Simulation summary

Compound	Symmetry	Case	Theory	Remark	Result
KAuS	Cmcm	uniaxial strain ε = -1.6% along [001]	GGA-PBEsol	-	first-shell K bond distance (max.) 3.825 Å
KLuAg8Sb4	C2/m	under 6 GPa pressure	GGA-PBE	-	first-shell K bond distance (max.) 3.777 Å; (V − V_0)/V_0 -8.892 %
KFeSe2	C2/c	-3% biaxial strain in the (001) plane	GGA-PBE	not the ground state	first-shell K bond distance (max.) 3.504 Å; ε_⊥ (normal to the (001) plane) 1.389 %
KBiSn2O6	Amm2	uniaxial strain ε = -1% along [010]	GGA-PBE	-	first-shell K bond distance (max.) 3.609 Å; average strain perpendicular to the loading direction 0.268 %
K2CoTiO4	Pmm2	under 12 GPa pressure	GGA-PBEsol	-	first-shell K bond distance (max.) 2.922 Å; (V − V_0)/V_0 -9.162 %
K2Si4O9 (potassium tetrasilicate)	P-1	uniaxial strain ε = -1.6% along [100]	GGA-PBEsol	-	first-shell K bond distance (max.) 3.076 Å; average strain perpendicular to the loading direction 0.121 %
K3TaNb2O9	Amm2	(100) in-plane biaxial strain of +1.5%	r²SCAN	-	first-shell K bond distance (max.) 3.047 Å; ε_⊥ (normal to the (100) plane) -0.728 %
KBiHf2O6	Amm2	(001) in-plane biaxial strain of +1.5%	GGA-PBE	-	first-shell K bond distance (max.) 3.608 Å; ε_⊥ (normal to the (001) plane) -1.218 %
KBiRu2O6	Imm2	uniaxial strain ε = -4.5% along [001]	r²SCAN	-	first-shell K bond distance (max.) 2.637 Å; average strain perpendicular to the loading direction 1.726 %
K5RbS6	Amm2	-	GGA-PBE	-	first-shell K bond distance (max.) 3.356 Å
KLaZr2O6	Pmm2	under 2 GPa pressure	GGA-PBEsol	-	first-shell K bond distance (max.) 3.534 Å; (V − V_0)/V_0 -1.344 %
K2MgHfO4	C2/m	uniaxial strain ε = +2% along [001]	GGA-PBEsol	-	first-shell K bond distance (max.) 2.717 Å; average strain perpendicular to the loading direction -0.409 %